Calculations on AgCd2InS4 [I-42m] with r2SCAN+rVV10 with HSE06 band edges yield a p type limit above valence band of 0.67 eV and a n type limit below conduction band of 0.25 eV. With r2SCAN with HSE06 band edges, we obtain for ordered ZnSe₀.₂S₀.₈ [No. 119] a p type limit above valence band of -0.35 eV and a n type limit below conduction band of 0.11 eV. Calculations on cristobalite-type boron orthophosphate [No. 82] with r2SCAN with HSE06 band edges (remark: only lower bounds) yield a p type limit above valence band of 1.36 eV and a n type limit below conduction band of 2.40 eV. With r2SCAN with HSE06 band edges, we obtain for Rb₂Cu₂TiS₄ [No. 132] (remark: only lower bounds) a p type limit above valence band of 0.08 eV and a n type limit below conduction band of 0.49 eV.